formula & space group & system & theory & strain energy [meV atom⁻¹] & mean in-plane stress (negative in compression) [GPa] \\
\hline
Al3In2As3Sb2 & #44 & +1% (001) biaxial strain & PET-OMat-S (machine-learned potential) & 1.279 & 0.715 \\